Computed values

- InGaBr$_{6}$ (C2, monoclinic): rVV10 electron effective mass 0.32 electron masses
- ZnPb$_{3}$Te$_{4}$ (R3m, rhombohedral): optPBE-vdW electron effective mass 0.57 electron masses
- MgCdF$_{4}$ (I4$_{1}$md, tetragonal): r2SCAN+D4 electron effective mass 0.52 electron masses
- AgGaP$_{2}$Se$_{4}$S$_{2}$ (C2, monoclinic): HLE17 electron effective mass 0.32 electron masses
- RbTlO$_{2}$ (R3m, rhombohedral): PBEsol electron effective mass 0.28 electron masses
- In$_{3}$GaAlAs$_{5}$ (R3m, rhombohedral): r2SCAN+rVV10 (remark: doubtful: the gap is so narrow that the bands may be inverted) electron effective mass 0.03 electron masses
- AgInGa$_{4}$TeS$_{3}$Se$_{4}$ (Cm, monoclinic): mTASK electron effective mass 0.28 electron masses
- In$_{3}$Ga$_{3}$Sb$_{2}$As$_{2}$P$_{2}$ (Cm, monoclinic): r2SCAN+D3(BJ)-ATM electron effective mass 0.05 electron masses
- Ca4TiSiO8 (Cmmm): r²SCAN (remark: doubtful) electron effective mass 1.23 electron masses
- AgLiMgO$_{2}$ (C2/m, monoclinic): r²SCAN electron effective mass 0.37 electron masses
- Hg2SbI2 (P-1): r2SCAN+D3(BJ)-ATM (remark: doubtful) electron effective mass 0.39 electron masses
- Be2MgHgSe4 (I-4): mTASK electron effective mass 0.26 electron masses